DFT results

compound, case, functional, remark, result
B3 aluminium phosphide, La_Al, r2SCAN, this charge state isn't settled, "distance between La and its nearest neighbor P in the +2 charge state 2.77 angstrom; La displacement from the ideal lattice site, charge state +2 0.99 angstrom; distance between La and its nearest neighbor P in the +1 charge state 2.72 angstrom; La displacement from the ideal lattice site, charge state +1 0.80 angstrom; distance between La and its nearest neighbor P in the 0 charge state 2.69 angstrom; La displacement from the ideal lattice site, charge state 0 0.75 angstrom"
zincblende boron monophosphide, La_B, r2SCAN, -, "distance between La and its nearest neighbor P in the +1 charge state 2.49 angstrom; La displacement from the ideal lattice site, charge state +1 0.80 angstrom; distance between La and its nearest neighbor P in the 0 charge state 2.55 angstrom; La displacement from the ideal lattice site, charge state 0 0.79 angstrom"